Calculated properties

compound & symmetry & system & functional & remark & net spin moment of the cell [μB] & largest spin moment on one atom [μB] \\
\hline
zinc-blende GaSb & F-43m & Ta substituting for Ga, 3.7% Ta & PBEsol & doubtful: the moment doesn't fit the electron count, so bands are partly filled on this k-mesh & 1.75 & 0.884 \\